DFT results

We ran DFT-PBE on a hexagonal antiperovskite Ba<sub>3</sub>NSb(11-20) slab (11.4 Å thick) and found that its surface energy per unit area is 0.48 J/m2.